Relaxed structures from a DFT study of Zn2SnO4 (P4122) with Sb on 12.5% of the Sn sites (1.5×10²¹ cm⁻³); periodic array of neutral dopants, at the undoped r2SCAN lattice

They can include metastable forms, forms that only their symmetry keeps from distorting, and reference structures, such as a clean host or a free molecule. Many lattices were held, and may come from another functional.

A doped cell (32 O, 1 Sb, 7 Sn and 16 Zn atoms), relaxed in r2SCAN on the undoped crystal's lattice:
56
Lattice="6.133 6.133 0 -6.133 6.133 0 0 6.133 8.6148" pbc="T T T"
O -1.619 6.231 0.039
Zn 0.018 7.513 0.003
Sb -3.069 7.58 0.001
Sn 3.063 7.563 0
O -1.574 2.932 0.077
O 4.568 6.184 0.056
O -1.627 9.034 0.072
Zn 1.568 4.589 1.095
Zn 1.573 10.698 1.092
O -2.952 7.708 2.017
O -0.056 1.565 2.081
O -0.068 7.693 2.083
O 3.204 7.711 2.071
Sn -1.431 3.068 2.152
O -2.916 4.572 2.232
O -0.056 4.573 2.199
Zn -1.365 6.128 2.172
Sn -1.419 9.21 2.165
O -2.92 10.686 2.235
O -0.052 10.71 2.199
Zn -1.384 12.272 2.159
Zn -4.603 7.69 3.239
Zn 1.557 7.69 3.223
O -1.578 9.335 4.23
O 4.559 9.341 4.228
Zn -0.002 4.746 4.308
O -1.563 6.081 4.251
Sn -3.07 10.838 4.309
Sn 3.066 10.838 4.307
Zn -0.003 10.895 4.309
O -1.566 12.212 4.253
O 1.56 6.083 4.364
O -4.563 9.34 4.387
O 1.573 9.334 4.388
O 1.561 12.21 4.364
Zn -1.562 7.688 5.392
Zn -1.536 13.826 5.375
Zn 1.363 6.129 6.442
O -6.079 10.707 6.418
O -3.222 10.707 6.384
O 0.046 10.71 6.418
O 2.916 10.684 6.381
O 0.063 7.693 6.533
Sn 1.414 9.21 6.452
Zn 1.378 12.272 6.458
O 0.051 13.832 6.533
O 2.924 13.843 6.544
Sn 1.427 15.334 6.463
O 2.947 7.709 6.6
Zn -1.579 10.699 7.526
Zn 4.561 10.721 7.522
O 1.624 9.037 8.544
O 1.568 15.198 8.539
Zn -0.025 7.508 8.611
O 1.558 12.317 8.559
O -4.519 12.364 8.579
